Calculated properties

formula  case  method  remark  net spin moment of the cell [μB]  largest spin moment on one atom [μB]
GeBi2S2Te2  chlorine-on-sulfur substitution (Cl_S) (6-fold site) in a sheet, 1/8 substitution  DFT (PBEsol)  doubtful  0.350  0.012